Relaxed structures from a DFT study of NH3 adsorbed on Ir(111) precovered with 2.9 CH2CHCH2 per nm²

They can include metastable forms and reference structures, such as a clean host or a free molecule. Learned potentials proposed many of the starting structures, and made any amorphous part.

A slab (C9H18Ir96N), relaxed in rev-vdW-DF2 with the first 64 atoms held:
124
Lattice="10.9144 0 0 -5.4572 9.4522 0 0 0 27.5" pbc="T T F"
Ir 1.364 0.788 6
Ir 4.093 0.788 6
Ir 6.822 0.788 6
Ir 9.55 0.788 6
Ir 0 3.151 6
Ir 2.729 3.151 6
Ir 5.457 3.151 6
Ir 8.186 3.151 6
Ir -1.364 5.514 6
Ir 1.364 5.514 6
Ir 4.093 5.514 6
Ir 6.822 5.514 6
Ir -2.729 7.877 6
Ir 0 7.877 6
Ir 2.729 7.877 6
Ir 5.457 7.877 6
Ir 0 0 8.228
Ir 2.729 0 8.228
Ir 5.457 0 8.228
Ir 8.186 0 8.228
Ir -1.364 2.363 8.228
Ir 1.364 2.363 8.228
Ir 4.093 2.363 8.228
Ir 6.822 2.363 8.228
Ir -2.729 4.726 8.228
Ir 0 4.726 8.228
Ir 2.729 4.726 8.228
Ir 5.457 4.726 8.228
Ir -4.093 7.089 8.228
Ir -1.364 7.089 8.228
Ir 1.364 7.089 8.228
Ir 4.093 7.089 8.228
Ir 0 1.575 10.456
Ir 2.729 1.575 10.456
Ir 5.457 1.575 10.456
Ir 8.186 1.575 10.456
Ir -1.364 3.938 10.456
Ir 1.364 3.938 10.456
Ir 4.093 3.938 10.456
Ir 6.822 3.938 10.456
Ir -2.729 6.301 10.456
Ir 0 6.301 10.456
Ir 2.729 6.301 10.456
Ir 5.457 6.301 10.456
Ir -4.093 8.665 10.456
Ir -1.364 8.665 10.456
Ir 1.364 8.665 10.456
Ir 4.093 8.665 10.456
Ir 1.364 0.788 12.684
Ir 4.093 0.788 12.684
Ir 6.822 0.788 12.684
Ir 9.55 0.788 12.684
Ir 0 3.151 12.684
Ir 2.729 3.151 12.684
Ir 5.457 3.151 12.684
Ir 8.186 3.151 12.684
Ir -1.364 5.514 12.684
Ir 1.364 5.514 12.684
Ir 4.093 5.514 12.684
Ir 6.822 5.514 12.684
Ir -2.729 7.877 12.684
Ir 0 7.877 12.684
Ir 2.729 7.877 12.684
Ir 5.457 7.877 12.684
Ir 2.742 0.008 14.927
Ir -1.354 2.354 14.9
Ir 1.382 2.369 14.93
Ir 4.089 2.37 14.893
Ir 6.838 2.354 14.914
Ir -2.711 4.736 14.894
Ir 0.031 4.727 14.933
Ir 2.73 4.733 14.925
Ir 5.453 4.732 14.901
Ir -4.083 7.082 14.91
Ir -1.361 7.089 14.927
Ir 1.37 7.077 14.902
Ir 4.097 7.078 14.923
Ir 0.002 9.444 14.893
Ir 2.745 9.438 14.911
Ir 5.467 9.428 14.893
Ir -1.364 3.902 17.039
Ir -4.071 8.669 17.045
Ir 1.367 8.681 17.028
Ir -0.009 1.535 17.055
Ir 5.471 1.584 17.056
Ir 6.825 3.932 17.058
Ir 4.143 3.959 17.055
Ir -1.328 8.69 17.15
Ir 2.74 1.555 17.164
Ir 8.195 1.57 17.152
Ir 1.339 3.937 17.212
Ir -2.72 6.253 17.15
Ir -0.01 6.325 17.174
Ir 2.705 6.325 17.152
Ir 5.51 6.296 17.165
Ir 4.12 8.64 17.194
C -2.089 6.048 19.181
C -0.78 6.766 19.166
C 2.905 6.886 19.199
C 5.377 6.928 19.191
C 4.128 7.747 19.176
C -0.966 8.248 19.198
N 8.175 1.579 19.311
C 2.706 1.74 19.291
C 2.506 3.174 19.278
C 1.24 3.83 19.36
H 3.408 3.799 19.387
H -1.996 4.991 19.478
H 6.263 7.51 19.488
H 7.741 2.45 19.635
H 2.004 7.41 19.551
H -0.084 8.794 19.569
H 7.629 0.782 19.654
H 1.869 1.157 19.697
H 3.678 1.424 19.684
H 9.134 1.513 19.667
H 0.394 3.213 19.682
H 1.233 4.841 19.768
H 3.049 5.961 19.786
H 5.315 6.007 19.799
H 0.001 6.368 19.839
H -2.868 6.535 19.792
H -1.863 8.567 19.755
H 4.128 8.609 19.871

A slab (C9H18Ir96N), relaxed in rev-vdW-DF2 with the first 64 atoms held:
124
Lattice="10.9144 0 0 -5.4572 9.4522 0 0 0 27.5" pbc="T T F"
Ir 1.364 0.788 6
Ir 4.093 0.788 6
Ir 6.822 0.788 6
Ir 9.55 0.788 6
Ir 0 3.151 6
Ir 2.729 3.151 6
Ir 5.457 3.151 6
Ir 8.186 3.151 6
Ir -1.364 5.514 6
Ir 1.364 5.514 6
Ir 4.093 5.514 6
Ir 6.822 5.514 6
Ir -2.729 7.877 6
Ir 0 7.877 6
Ir 2.729 7.877 6
Ir 5.457 7.877 6
Ir 0 0 8.228
Ir 2.729 0 8.228
Ir 5.457 0 8.228
Ir 8.186 0 8.228
Ir -1.364 2.363 8.228
Ir 1.364 2.363 8.228
Ir 4.093 2.363 8.228
Ir 6.822 2.363 8.228
Ir -2.729 4.726 8.228
Ir 0 4.726 8.228
Ir 2.729 4.726 8.228
Ir 5.457 4.726 8.228
Ir -4.093 7.089 8.228
Ir -1.364 7.089 8.228
Ir 1.364 7.089 8.228
Ir 4.093 7.089 8.228
Ir 0 1.575 10.456
Ir 2.729 1.575 10.456
Ir 5.457 1.575 10.456
Ir 8.186 1.575 10.456
Ir -1.364 3.938 10.456
Ir 1.364 3.938 10.456
Ir 4.093 3.938 10.456
Ir 6.822 3.938 10.456
Ir -2.729 6.301 10.456
Ir 0 6.301 10.456
Ir 2.729 6.301 10.456
Ir 5.457 6.301 10.456
Ir -4.093 8.665 10.456
Ir -1.364 8.665 10.456
Ir 1.364 8.665 10.456
Ir 4.093 8.665 10.456
Ir 1.364 0.788 12.684
Ir 4.093 0.788 12.684
Ir 6.822 0.788 12.684
Ir 9.55 0.788 12.684
Ir 0 3.151 12.684
Ir 2.729 3.151 12.684
Ir 5.457 3.151 12.684
Ir 8.186 3.151 12.684
Ir -1.364 5.514 12.684
Ir 1.364 5.514 12.684
Ir 4.093 5.514 12.684
Ir 6.822 5.514 12.684
Ir -2.729 7.877 12.684
Ir 0 7.877 12.684
Ir 2.729 7.877 12.684
Ir 5.457 7.877 12.684
Ir 0.014 0.001 14.925
Ir 5.466 0.007 14.907
Ir 4.11 2.347 14.917
Ir -1.353 2.365 14.908
Ir 1.355 2.356 14.891
Ir 6.815 2.353 14.9
Ir -2.712 4.706 14.907
Ir -0.002 4.714 14.906
Ir 2.736 4.737 14.906
Ir 5.466 4.739 14.898
Ir -1.359 7.096 14.869
Ir 1.381 7.098 14.923
Ir 4.109 7.089 14.925
Ir 6.815 7.098 14.915
Ir -2.744 9.448 14.909
Ir 2.729 9.447 14.905
Ir 8.187 1.57 17.034
Ir 1.398 3.936 17.044
Ir 6.825 3.941 17.042
Ir -2.679 6.294 17.036
Ir -0.008 6.311 17.047
Ir -1.371 8.638 17.033
Ir 2.729 1.592 17.055
Ir 4.1 3.941 17.055
Ir 2.733 6.299 17.143
Ir 4.077 8.697 17.051
Ir 0.022 1.595 17.165
Ir 5.496 6.272 17.169
Ir 1.373 8.678 17.181
Ir 5.444 1.6 17.31
Ir -1.365 3.965 17.325
Ir -4.065 8.663 17.293
C 5.89 6.561 19.243
C 5.476 0.599 19.293
C -0.162 1.997 19.256
C -1.301 2.935 19.295
N 2.634 6.211 19.291
C 6.044 8.028 19.287
C 1.122 9.063 19.27
C 5.633 2.009 19.423
C -1.189 4.349 19.438
C -3.622 8.705 19.408
H 4.482 0.19 19.506
H 8.638 2.483 19.511
H 6.81 6.031 19.532
H 5.131 8.597 19.508
H 0.775 2.447 19.619
H 3.134 5.375 19.61
H 1.648 6.133 19.557
H 7.519 0.007 19.688
H 6.611 2.418 19.693
H -0.215 4.766 19.71
H 3.032 7.05 19.725
H -2.74 8.107 19.657
H 1.852 0.276 19.794
H -0.378 1.063 19.791
H 4.787 2.598 19.787
H -2.041 4.914 19.825
H 0.826 8.133 19.778
H 5.059 6.187 19.858

A slab (C9H18Ir96N), relaxed in rev-vdW-DF2 with the first 64 atoms held:
124
Lattice="10.9144 0 0 -5.4572 9.4522 0 0 0 27.5" pbc="T T F"
Ir 1.364 0.788 6
Ir 4.093 0.788 6
Ir 6.822 0.788 6
Ir 9.55 0.788 6
Ir 0 3.151 6
Ir 2.729 3.151 6
Ir 5.457 3.151 6
Ir 8.186 3.151 6
Ir -1.364 5.514 6
Ir 1.364 5.514 6
Ir 4.093 5.514 6
Ir 6.822 5.514 6
Ir -2.729 7.877 6
Ir 0 7.877 6
Ir 2.729 7.877 6
Ir 5.457 7.877 6
Ir 0 0 8.228
Ir 2.729 0 8.228
Ir 5.457 0 8.228
Ir 8.186 0 8.228
Ir -1.364 2.363 8.228
Ir 1.364 2.363 8.228
Ir 4.093 2.363 8.228
Ir 6.822 2.363 8.228
Ir -2.729 4.726 8.228
Ir 0 4.726 8.228
Ir 2.729 4.726 8.228
Ir 5.457 4.726 8.228
Ir -4.093 7.089 8.228
Ir -1.364 7.089 8.228
Ir 1.364 7.089 8.228
Ir 4.093 7.089 8.228
Ir 0 1.575 10.456
Ir 2.729 1.575 10.456
Ir 5.457 1.575 10.456
Ir 8.186 1.575 10.456
Ir -1.364 3.938 10.456
Ir 1.364 3.938 10.456
Ir 4.093 3.938 10.456
Ir 6.822 3.938 10.456
Ir -2.729 6.301 10.456
Ir 0 6.301 10.456
Ir 2.729 6.301 10.456
Ir 5.457 6.301 10.456
Ir -4.093 8.665 10.456
Ir -1.364 8.665 10.456
Ir 1.364 8.665 10.456
Ir 4.093 8.665 10.456
Ir 1.364 0.788 12.684
Ir 4.093 0.788 12.684
Ir 6.822 0.788 12.684
Ir 9.55 0.788 12.684
Ir 0 3.151 12.684
Ir 2.729 3.151 12.684
Ir 5.457 3.151 12.684
Ir 8.186 3.151 12.684
Ir -1.364 5.514 12.684
Ir 1.364 5.514 12.684
Ir 4.093 5.514 12.684
Ir 6.822 5.514 12.684
Ir -2.729 7.877 12.684
Ir 0 7.877 12.684
Ir 2.729 7.877 12.684
Ir 5.457 7.877 12.684
Ir 0.011 -0.001 14.891
Ir 8.194 0.009 14.922
Ir -1.362 2.38 14.917
Ir 1.377 2.363 14.901
Ir 4.094 2.361 14.908
Ir 6.834 2.378 14.912
Ir -2.722 4.727 14.912
Ir 0.012 4.721 14.93
Ir 2.735 4.707 14.921
Ir 5.462 4.722 14.931
Ir -4.089 7.085 14.916
Ir -1.354 7.083 14.91
Ir 1.371 7.066 14.897
Ir 4.098 7.068 14.894
Ir -2.721 9.44 14.926
Ir 0.002 9.448 14.89
Ir -0.004 1.557 17.028
Ir 5.49 1.554 17.026
Ir -2.716 6.324 17.035
Ir 2.741 6.294 17.061
Ir 1.388 8.64 17.06
Ir 4.093 8.639 17.059
Ir 2.739 1.544 17.162
Ir 8.194 1.568 17.152
Ir 1.384 3.894 17.154
Ir 4.096 3.899 17.16
Ir -1.339 3.957 17.19
Ir 6.816 3.958 17.19
Ir 0 6.328 17.161
Ir 5.472 6.326 17.163
Ir -4.13 8.677 17.157
Ir -1.312 8.674 17.154
C 2.747 0.681 19.158
C 0.815 3.764 19.2
C 4.685 3.759 19.202
C -0.539 4.4 19.177
C 6.036 4.4 19.18
C -0.449 5.89 19.195
C 5.943 5.89 19.193
C -3.948 9.295 19.191
C -1.476 9.292 19.187
N 8.204 1.503 19.307
H 0.616 0.393 19.521
H 4.879 0.389 19.512
H 0.807 2.72 19.545
H 4.696 2.714 19.544
H -1.386 6.371 19.509
H 6.883 6.372 19.499
H 8.23 0.522 19.605
H 7.359 1.95 19.678
H 9.027 1.993 19.672
H 2.749 1.577 19.806
H 1.566 4.338 19.77
H 3.931 4.329 19.774
H 0.395 6.289 19.786
H 5.103 6.29 19.788
H -3.847 8.373 19.789
H -1.574 8.371 19.788
H -1.291 3.978 19.877
H 6.791 3.98 19.875

A slab (C9H18Ir96N), relaxed in rev-vdW-DF2 with the first 64 atoms held:
124
Lattice="10.9144 0 0 -5.4572 9.4522 0 0 0 27.5" pbc="T T F"
Ir 1.364 0.788 6
Ir 4.093 0.788 6
Ir 6.822 0.788 6
Ir 9.55 0.788 6
Ir 0 3.151 6
Ir 2.729 3.151 6
Ir 5.457 3.151 6
Ir 8.186 3.151 6
Ir -1.364 5.514 6
Ir 1.364 5.514 6
Ir 4.093 5.514 6
Ir 6.822 5.514 6
Ir -2.729 7.877 6
Ir 0 7.877 6
Ir 2.729 7.877 6
Ir 5.457 7.877 6
Ir 0 0 8.228
Ir 2.729 0 8.228
Ir 5.457 0 8.228
Ir 8.186 0 8.228
Ir -1.364 2.363 8.228
Ir 1.364 2.363 8.228
Ir 4.093 2.363 8.228
Ir 6.822 2.363 8.228
Ir -2.729 4.726 8.228
Ir 0 4.726 8.228
Ir 2.729 4.726 8.228
Ir 5.457 4.726 8.228
Ir -4.093 7.089 8.228
Ir -1.364 7.089 8.228
Ir 1.364 7.089 8.228
Ir 4.093 7.089 8.228
Ir 0 1.575 10.456
Ir 2.729 1.575 10.456
Ir 5.457 1.575 10.456
Ir 8.186 1.575 10.456
Ir -1.364 3.938 10.456
Ir 1.364 3.938 10.456
Ir 4.093 3.938 10.456
Ir 6.822 3.938 10.456
Ir -2.729 6.301 10.456
Ir 0 6.301 10.456
Ir 2.729 6.301 10.456
Ir 5.457 6.301 10.456
Ir -4.093 8.665 10.456
Ir -1.364 8.665 10.456
Ir 1.364 8.665 10.456
Ir 4.093 8.665 10.456
Ir 1.364 0.788 12.684
Ir 4.093 0.788 12.684
Ir 6.822 0.788 12.684
Ir 9.55 0.788 12.684
Ir 0 3.151 12.684
Ir 2.729 3.151 12.684
Ir 5.457 3.151 12.684
Ir 8.186 3.151 12.684
Ir -1.364 5.514 12.684
Ir 1.364 5.514 12.684
Ir 4.093 5.514 12.684
Ir 6.822 5.514 12.684
Ir -2.729 7.877 12.684
Ir 0 7.877 12.684
Ir 2.729 7.877 12.684
Ir 5.457 7.877 12.684
Ir 2.74 0.015 14.901
Ir -1.354 2.369 14.928
Ir 1.37 2.361 14.923
Ir 4.092 2.359 14.919
Ir 6.82 2.359 14.883
Ir -2.719 4.732 14.912
Ir 0.002 4.724 14.892
Ir 2.742 4.735 14.941
Ir 5.453 4.716 14.888
Ir -4.074 7.076 14.919
Ir -1.372 7.095 14.898
Ir 1.374 7.087 14.925
Ir 4.091 7.073 14.894
Ir 2.729 9.444 14.886
Ir -5.456 9.451 14.912
Ir 0.012 9.451 14.921
Ir 8.184 1.571 17.041
Ir 6.822 3.933 17.033
Ir 1.338 3.96 17.044
Ir -0.008 6.309 17.033
Ir 4.12 8.655 17.04
Ir 5.509 1.571 17.143
Ir 5.46 6.283 17.058
Ir -4.077 8.662 17.058
Ir -1.381 8.678 17.057
Ir -0.009 1.563 17.155
Ir 2.706 1.585 17.165
Ir -1.372 3.939 17.177
Ir 4.141 3.909 17.186
Ir 1.355 8.665 17.154
Ir -2.737 6.321 17.317
Ir 2.742 6.273 17.282
C 5.359 2.059 19.198
C 2.895 2.257 19.187
C 4.194 2.993 19.172
N -0.128 1.392 19.3
C -1.54 4.326 19.267
C -1.848 5.774 19.3
C 2.674 7.505 19.288
C 1.557 8.45 19.26
C 2.554 6.091 19.419
C -3.157 6.324 19.432
H 3.675 7.932 19.445
H 0.041 0.408 19.537
H 2.073 2.939 19.472
H -1.003 6.44 19.518
H 9.844 1.657 19.605
H 6.286 2.525 19.564
H 5.162 1.121 19.743
H 8.562 3.713 19.689
H 1.577 5.689 19.711
H 6.928 5.655 19.684
H 0.624 8.052 19.684
H 1.801 9.432 19.685
H 2.895 1.354 19.829
H 0.569 1.972 19.778
H -0.581 4.106 19.761
H 3.407 5.55 19.831
H -3.262 7.344 19.812
H 4.275 3.858 19.854

A slab (C9H15Ir96), relaxed in rev-vdW-DF2 with the first 64 atoms held:
120
Lattice="10.9144 0 0 -5.4572 9.4522 0 0 0 27.5" pbc="T T F"
Ir 1.364 0.788 6
Ir 4.093 0.788 6
Ir 6.822 0.788 6
Ir 9.55 0.788 6
Ir 0 3.151 6
Ir 2.729 3.151 6
Ir 5.457 3.151 6
Ir 8.186 3.151 6
Ir -1.364 5.514 6
Ir 1.364 5.514 6
Ir 4.093 5.514 6
Ir 6.822 5.514 6
Ir -2.729 7.877 6
Ir 0 7.877 6
Ir 2.729 7.877 6
Ir 5.457 7.877 6
Ir 0 0 8.228
Ir 2.729 0 8.228
Ir 5.457 0 8.228
Ir 8.186 0 8.228
Ir -1.364 2.363 8.228
Ir 1.364 2.363 8.228
Ir 4.093 2.363 8.228
Ir 6.822 2.363 8.228
Ir -2.729 4.726 8.228
Ir 0 4.726 8.228
Ir 2.729 4.726 8.228
Ir 5.457 4.726 8.228
Ir -4.093 7.089 8.228
Ir -1.364 7.089 8.228
Ir 1.364 7.089 8.228
Ir 4.093 7.089 8.228
Ir 0 1.575 10.456
Ir 2.729 1.575 10.456
Ir 5.457 1.575 10.456
Ir 8.186 1.575 10.456
Ir -1.364 3.938 10.456
Ir 1.364 3.938 10.456
Ir 4.093 3.938 10.456
Ir 6.822 3.938 10.456
Ir -2.729 6.301 10.456
Ir 0 6.301 10.456
Ir 2.729 6.301 10.456
Ir 5.457 6.301 10.456
Ir -4.093 8.665 10.456
Ir -1.364 8.665 10.456
Ir 1.364 8.665 10.456
Ir 4.093 8.665 10.456
Ir 1.364 0.788 12.684
Ir 4.093 0.788 12.684
Ir 6.822 0.788 12.684
Ir 9.55 0.788 12.684
Ir 0 3.151 12.684
Ir 2.729 3.151 12.684
Ir 5.457 3.151 12.684
Ir 8.186 3.151 12.684
Ir -1.364 5.514 12.684
Ir 1.364 5.514 12.684
Ir 4.093 5.514 12.684
Ir 6.822 5.514 12.684
Ir -2.729 7.877 12.684
Ir 0 7.877 12.684
Ir 2.729 7.877 12.684
Ir 5.457 7.877 12.684
Ir 2.743 0.01 14.931
Ir -1.346 2.362 14.882
Ir 1.385 2.369 14.935
Ir 4.089 2.369 14.898
Ir 6.828 2.359 14.896
Ir -2.712 4.741 14.896
Ir 0.03 4.729 14.936
Ir 2.732 4.732 14.925
Ir 5.454 4.732 14.906
Ir -4.084 7.082 14.912
Ir -1.36 7.089 14.929
Ir 1.369 7.076 14.907
Ir 4.098 7.078 14.928
Ir -5.443 9.428 14.893
Ir -0.002 9.441 14.898
Ir 2.741 9.429 14.888
Ir -1.371 3.884 17.044
Ir -4.07 8.667 17.046
Ir 1.385 8.695 17.035
Ir -0.029 1.536 17.06
Ir 5.492 1.588 17.061
Ir 8.204 1.565 17.069
Ir 6.833 3.912 17.063
Ir 4.146 3.958 17.059
Ir -2.72 6.253 17.149
Ir 2.743 1.555 17.169
Ir 1.335 3.934 17.205
Ir -0.009 6.322 17.167
Ir 2.706 6.325 17.154
Ir 5.509 6.298 17.166
Ir -1.325 8.687 17.151
Ir 4.107 8.662 17.197
C -2.084 6.041 19.179
C -0.775 6.757 19.165
C 2.906 6.886 19.203
C 5.379 6.948 19.193
C 4.122 7.748 19.177
C -0.945 8.239 19.197
C 2.712 1.717 19.301
C 2.517 3.149 19.283
C 1.249 3.806 19.353
H 3.421 3.771 19.396
H -2.005 4.984 19.478
H 6.258 7.541 19.485
H 2.009 7.41 19.56
H -0.06 8.783 19.56
H 1.871 1.136 19.7
H 3.682 1.396 19.693
H 0.4 3.191 19.668
H 1.246 4.816 19.767
H 3.054 5.955 19.777
H 5.331 6.024 19.797
H 0.01 6.35 19.826
H -2.866 6.535 19.781
H -1.841 8.566 19.752
H 4.102 8.647 19.818
